First-principles data

Task: estimate the DFT-HSE06 result for oxygen vacancy near the a-Al₂O₃/a-InGaZnO₄ interface (2.0 Å deep in the a-Al₂O₃ layer measured from interface 2, bonded to 2 Al) (remark: one site in one model; this method missed its lab check).
Answer: isotropic part of the 27Al hyperfine tensor at the atom with the largest spin, charge state +1 509.5 MHz